First-principles data

compound	space group	case	functional	remark	result
α-cristobalite SiO2(101) with surface Si-H at 4.9 per square nanometre	-	C atom (in C2H5O2; bonded to H, 2 O and C) of reacted acetic acid (turned into C2H5O2 (with H from the slab, on Si)), areal coverage of 0.61 per square nanometer	HSE06 ΔSCF on r2SCAN+rVV10 geometries	not checked against measurements; other products may be lower	C 1s core-level shift (CLS) from the line of C with bonds to 2 O and to C in gas-phase AcOH -1.84 eV
rhombohedral LAO	-	Ca–H complex (Ca_La–H_i), charge 0, C1 symmetry, local vibrational mode: the 3rd highest of 3, a bend or wag of H across its bond to O	r2SCAN	-	fractional contribution of the defect's hydrogen atom to the kinetic energy of the mode 0.90; normalized kinetic energy distribution (KED) weight in the mode for a neighboring O atom 0.99 Å away from the defect's H 0.02; angle between the c axis and the displacement of the defect H atom 52 deg
aqueous F⁻-assisted H2O2 oxidation of the Ge-H bond of GeH2(SiH3)-H, a cluster model for SiGe	-	3 extra waters included explicitly, relative to the preassociated etchant at 1 M, single-step oxidation path	PBE0-D3(BJ)/SMD//B3LYP-D4	this method missed its lab check; B3LYP-D4 and ωB97M-V disagree, so the saddle may be misplaced; ωB97M-V's barriers for Ge and SiGe are far above those from measured etch rates	Δ‡G at 25 °C (greatest increase from the reactants or any preceding local minimum) 132.5 kJ mol⁻¹; log10 of the pseudo-first-order Eyring rate constant per bond in s⁻¹ at 25 °C and 1 mol/L preassociated etchant -10.4
B- and P-doped silica glass with B:P:Si = 3:2:14 (simulated as Si28B6P4O75)	-	reaction Si-O + HCl → Si-Cl + H-O of one molecule with one Si-O bond, site selected as typical, Si–O distance 1.61 Å, first shell of 4 O for the attacked Si and 2 Si for the leaving O, Si–O–Si = 147°	rev-vdW-DF2 on r2SCAN+rVV10 geometries	not checked against measurements; the glass is a bond-switching model	energy of the molecular precursor state relative to the gas-phase molecule plus the empty glass -0.30 eV
amorphous In-Ga-Zn oxide (In:Ga:Zn = 2:1:3)	-	O atom (bonded to 1 Ga and 2 Zn; 1.79 Å from the defect) at interstitial H (charge -1; as a hydroxyl; nearest metals Zn at 2.4 Å, Ga at 2.4 Å, Zn at 2.4 Å, Zn at 2.7 Å and Ga at 3.1 Å)	LAK on r2SCAN geometries	such values missed their lab check; a learned potential made the glass; it may ionize in a larger cell; metals trap two of the electrons, and in HSE06 such forms are almost never as stable as charge +1	C_Q (e²qQ/h) of ¹⁷O 3.01 MHz
amorphous phase of GeS2	-	one CH4 molecule, lowest-energy interstitial site of one cell, centre 3.81 Å from the nearest pristine host atom, shortest contact with the host H···S 3.12 Å, static configuration	r2SCAN+rVV10	a learned potential made the glass	QTAIM charge of the molecule -0.01 e; maximum bond length in the molecule 1.093 angstrom; maximum atomic displacement of the glass 0.05 angstrom; distortion energy of the glass matrix 0.00 eV
a single Mo adatom at an A step (with a square microfacet) of fcc Co(111)	-	-	RPBE	the same calculation in r2SCAN+rVV10 missed its lab check on metal adatoms; functionals disagree on its spin; one such structure, met by chance	adsorption energy from the free atom, once it has entered or rearranged the surface -4.303 eV
amorphous ternary oxide containing indium and gallium in a mole ratio of 3 to 1	-	In atom (neighbours O at 2.04, 2.05, 2.14 and 2.31 Å; nearest metal Ga at 3.09 Å; 2.71 Å from the defect) at an O vacancy (charge +2; the missing O was bonded to 2 In and 1 Ga; nearest metals Ga at 2.1 Å, In at 2.5 Å, In at 2.7 Å, In at 3.1 Å and In at 3.2 Å)	HSE06 ΔSCF on r2SCAN geometries	not checked against measurements; a learned potential made the glass; without the cell's charged background, about 0.2 eV higher per unit of positive charge	In 3d core-level binding energy shift relative to the In average in the defect-free film 0.80 eV
amorphous AlF3	-	reaction Al* + 3 F* + CO(g) → Al vacancy + AlF3(CO)(g) at a top Al atom (originally bonded to 5 F), 1.39 nm² cell	rev-vdW-DF2//r2SCAN+rVV10	not checked against measurements; one site of one small amorphous model	overall reaction energy, normalized per atom removed 3.04 eV
Ru substituting for Mo at the (211) twin boundary in C11b MoSi2	-	one solute atom per 0.85 nm²	r2SCAN	not checked against measurements	effect of solute on work of separation, per solute atom, Rice-Wang (positive = cohesion-enhancing, negative = embrittling), ground-state solute site on either fracture surface -1.10 eV; solute-induced change in work of separation, with the solute at its most stable site on either fracture surface -0.21 J m⁻²; fracture-surface segregation energy, lowest over the sites of both surfaces, relative to substitutional solute in bulk MoSi2 (negative = attractive) -1.64 eV
boron arsenide (BAs)	F-43m	Ge substituting for As at the As core of a 90° Shockley partial, Burgers vector 1/6⟨112⟩, line along ⟨110⟩, glide plane (111), core structure: glide set, with the double-period reconstruction, one defect per 13.5 Å of line	r2SCAN	this method missed its lab check in Si; the clean core has a lower form, which was corrected for; the clean dislocation would itself be charged; includes the potential of a charged line, which depends on the cell	defect–dislocation interaction energy at defect charge q = -1, with attraction counted as positive 1.14 eV
isolated Fe adatom on the clean (001) surface of tetragonal β-Mo2N-type W2N	-	adsorbate–surface reactions permitted	RPBE	the same calculation in r2SCAN+rVV10 missed its lab check; it reacts with the surface, and a lower structure may well be missing; the surface is metastable, as it has a lower form	single-atom adsorption strength relative to the gas-phase atom (higher = more strongly bound) 4.32 eV
monoclinic zirconium dioxide	-	Sc–Si complex (Sc_Zr–Si_Zr), lowest-energy structure taken separately for each charge	r2SCAN	not checked against measurements	relaxation volume at charge -1, Fermi level at the top of the valence band 3.1 Å3; relaxation volume of the defect with charge -1, electron chemical potential at the CBM 3.0 Å3; formation energy shift per percent of tensile biaxial (001) strain, q = -1, at E_F = E_V 129 meV/%; ∂E_form/∂ε for [100] uniaxial loading with free lateral relaxation, tensile strain positive, charge -1, Fermi energy at the VBM -19 meV/%
aqueous conversion of [NbO(C2H3O2)(C2H4O2)(OH)2(H2O)] (distorted octahedral, singlet, ligand bound by 2 carboxyl O, protonated at carboxyl O) to [NbO(C2H3O2)(C2H4O2)(OH)2] (octahedral, singlet, ligand bound by 3 carboxyl O, protonated at carboxyl O)	-	balanced by liquid water; ligand, in any protonation state: acetate	ωB97M-V/SMD//B3LYP-D4 with no outer waters	not checked against measurements	standard Gibbs energy difference (products − reactants) at 25 °C 2.9 kJ mol⁻¹
β-Si3N4(0001) with 6.0 NH2/nm² and 6.0 NH/nm²	-	band of the symmetric N-H stretch of hydrogen-bonded NH2 bonded to Hf and Si (one mode per cell) at the reacting site after the step N-HfCl3* + N2H4 → N-HfCl2(NHNH2)* + HCl (earlier: HfCl4 binds at N-H and loses Cl as HCl), 1.5 nm² supercell	PBEsol	not checked against measurements; the product may have lower forms; rough, from few k-points	IR band intensity per simulation cell (sum over both field directions parallel to the surface) 160 km/mol
the gas-phase dissociation MoO2Cl2(thf)⁺ (in loosely held pieces) → MoO2Cl(thf) + Cl⁺	-	thf: tetrahydrofuran	ωB97M-V//ωB97X-D3(BJ)	not checked against measurements	dissociation energy (T = 0 K) 6.87 eV
Ir	Fm-3m	free-standing 1.52 nm diameter [111] nanowire, 85 atoms per repeat, 300 K, current along the wire	RPBE on rescaled r2SCAN geometries	not checked against measurements	G_ball 11.0 G₀; ballistic conductance normalised to cross-sectional area 0.461 ×10¹⁵ S/m²; ballistic G/A as a fraction of the bulk value 0.246; conductivity relative to bulk at the same constant relaxation time 0.0489
wurtzite-type AlN with gallium substituted on 8.33% and lanthanum on 8.33% of the cation sites	-	no applied stress, one quasirandom Al40Ga4La4N48 supercell, lowest-energy route found for polarity inversion of 48 f.u., path unconstrained	HSE06 on r2SCAN+rVV10 geometries	not checked against measurements	polarisation switching barrier 63.2 meV per formula unit
indium gallium zinc oxide (ZnInGaO4)	R3m	B dopant on a Zn site, modeled as ordered, q = +1 defects at 1E20/cm³, no phonon scattering by electrons or holes	HSE06 (partly with r2SCAN force constants) + T-matrix and Boltzmann transport	the same calculation in r2SCAN missed its lab check on dopants that give free carriers; the real, disordered material conducts heat much less well	average inverse relaxation time for phonon-defect scattering at 1.5 THz (mass term only) 0.29 ns⁻¹
pristine tungsten (110) substrate	-	N atom (bonded to 3 C, and to W of the surface) of intact adsorbed NEt3, areal coverage of 0.88 per square nanometer	r2SCAN on r2SCAN+rVV10 geometries	-	net Bader charge of the nitrogen atom in the ground state -1.07 e; Q_Bader of N (final state, incl. core-hole charge) -1.11 e; number of electrons gained by the adsorbate on core-hole formation from Bader analysis, which overestimates the charge transfer 0.40
a shorted capacitor of tetragonal (P4mm) PbTiO3 (001) between Ag(001) electrodes	-	16 cation planes thick, ending in TiO2 below and PbO above, fcc Ag strained to fit the film, abrupt single-domain model, polarized toward the top interface, reached by spontaneous reversal from the opposite polarity	TASK on r2SCAN+rVV10 geometries	not checked against measurements; the electrode is strained by up to 5.0%; sensitive to the k-mesh; a band edge is near the Fermi level in r2SCAN+rVV10, so carriers may spill into the film	normal component of the electric field within the film (negative if directed against the polarisation) -3.5 MV/cm
N vacancy with added H and F near the interface of Si3N4 on the polar faces of GaN	-	amorphous Si3N4 on GaN(0001) (Ga face), interface no. 1, 1.2 Å from the interface into the Si3N4	r2SCAN	one site in one model; shallow levels aren't counted	most stable defect charge state with the Fermi energy at the valence-band maximum of GaN 3 e; stable charge state at the CBM of GaN 1 e
Ga2Se2Te quintuple layer of α-In2Se3 type (Se-Ga-Te-Ga-Se from the top)	-	in a form that is polar, but stacked as AbBaC, on its own relaxed lattice	r2SCAN	not checked against measurements; rough, as the gap is nearly or fully closed; the gap closes away from the polar form, so it's sensitive to the k-mesh; the polar form is unstable	ΔE relative to the polar phase -2.27 meV per 5-atom cell
cubic cadmium telluride	-	As–In complex (As_Te–In_Cd), charge 0, atom: As with 1 In at 2.59 Å and 3 Cd at 2.62 to 2.63 Å, part of the defect	HSE06 ΔSCF on r2SCAN geometries	such values missed their lab check	ΔE_B(As 3d) relative to As_Te (q = -1) 0.69 eV